First-principles data

formula & space group & case & functional & result \\
\hline
CuInSnSe$_4$ & I$\bar{4}$, No. 82 & temperature: 300, doping: 20 & DFT-r2SCAN & complexity factor N$_v$*K* at an electron doping level of 10²⁰ cm⁻³ and T = 300 K 0.5; ratio of the maximum n-type power factor along the best axis to the worst-axis power factor at the same carrier concentration and 300 K 1.3; p-type N$_v$*K* at 300 K and a carrier density of 10²⁰ cm⁻³ 2.8; p-type power factor anisotropy at 300 K (best-axis peak over worst-axis value at the same doping) 1.0 \\
KAg2PS4 & I-42m & - & r2SCAN+rVV10 & enthalpy of formation -0.6 eV atom⁻¹ \\